Q: What does r²SCAN+rVV10 give for α-In2Se3-prototype monolayer AlInS2Se (top to bottom S-In-Se-Al-S) (reversed polarity (4-fold metal at top), cell clamped to the polar one (4-fold metal at bottom)) (remark: not checked against measurements)?
A: The Al-S distance (Al with 6 neighbors) is 2.41 Å, the Al-Se distance (Al with 6 neighbors) is 2.68 Å, the In-S distance (In with 4 neighbors) is 2.49 Å and the In-Se distance (In with 4 neighbors) is 2.51 Å.